Simulation summary

| Compound | Case | Functional | Remark | Energy along the path relative to s = 0, at s = 0.29 Å [meV per 5-atom cell] | Energy along the path relative to s = 0, at s = 0.57 Å [meV per 5-atom cell] | Energy along the path relative to s = 0, at s = 0.86 Å [meV per 5-atom cell] | Energy along the path relative to s = 0, at s = 1.15 Å [meV per 5-atom cell] | Energy along the path relative to s = 0, at s = 1.44 Å [meV per 5-atom cell] | Energy along the path relative to s = 0, at s = 1.69 Å [meV per 5-atom cell] |
|---|---|---|---|---|---|---|---|---|---|
| Al2SSe2 quintuple layer of α-In2Se3 type (Se-Al-S-Al-Se from the top) | concerted switching at fixed lattice vectors, initial configuration with the CN = 4 metal below and the CN = 6 metal above, s the path length through all atomic coordinates | r²SCAN+rVV10 | not checked against measurements | 10.7 | 37.8 | 78.8 | 128.5 | 176.7 | 206.3 |